DFT results

crystal; theory; remark; free energy change of the reaction at 200 °C, 1 bar of each gas [eV]; free energy change of the reaction at 300 °C, 1 bar of each gas [eV]; free energy change of the reaction at 400 °C, 1 bar of each gas [eV]
gas–solid reaction Mo(PF3)6(g) + Si2Cl6(g) + 3 H2(g) -> MoSi2(s) + 6 PF3(g) + 6 HCl(g); rev-vdW-DF2; this method missed its lab check, putting depositions too far uphill; 0.13; -1.00; -2.10